Simulation summary

1. cubic TiAl3, Ni(Ti), doped with 11.1% nickel: HSE06 N(E) within ~0.4 eV of EF 0.348 states/eV per atom
2. Pt7Ag6 (R-3m, rhombohedral): mBEEF (remark: doubtful) N(E) within ~0.4 eV of EF 0.457 states/eV per atom
3. RhNi5In3Sn3 (Pmm2, orthorhombic), Sb(Sn) (next to 3 In, 4 Ni and 2 Rh), substituted fraction x = 1/6: r²SCAN+rVV10 N(E) within ~0.4 eV of EF 0.487 states/eV per atom
4. PtPd5As (P4/mmm, tetragonal), neutral V(Pd) (11-fold site), 28-atom host supercell: SCAN+rVV10 N(E) within ~0.4 eV of EF 0.777 states/eV per atom
5. Mg2Si (Pnma): optPBE-vdW N(E) within ~0.4 eV of EF 0.213 states/eV per atom
6. ZrTi3Fe4H4 (Fmm2, orthorhombic): r2SCAN (remark: doubtful: the cells may be in different spin or electronic states, so their differences needn't come from the stated change) N(E) within ~0.4 eV of EF 0.559 states/eV per atom, shear modulus (VRH average) 83.29 GPa, VRH-averaged elastic modulus E 217.6 GPa, TiFeH–ZrFeH mixing energy (Pmma endmembers as reference) 54.67 meV atom⁻¹
7. LaIr2Ga2 (P4/nmm, tetragonal), neutral Ir(La), 30-atom host supercell: PBEsol N(E) within ~0.4 eV of EF 0.534 states/eV per atom
8. TiAu8 (I4/mmm, tetragonal), neutral V(Au) (next to 11 Au and 1 Ti), 27-atom host supercell: PBEsol N(E) within ~0.4 eV of EF 0.695 states/eV per atom
9. Ca2LaGa6 (P-31m): r2SCAN N(E) within ~0.4 eV of EF 0.405 states/eV per atom
10. Ba2AuGa3Al4 (P-4m2, tetragonal), neutral Al(Ga) (5-fold site), 30-atom host supercell: r2SCAN N(E) within ~0.4 eV of EF 0.342 states/eV per atom
11. Ti2C (Fd-3m), P substituting for C, 25% P: r2SCAN N(E) within ~0.4 eV of EF 0.719 states/eV per atom
12. Ta5Ti2C7 (R-3m), Si substituting for C (site 1 of 4), 4.76% Si: HSE06 N(E) within ~0.4 eV of EF 0.241 states/eV per atom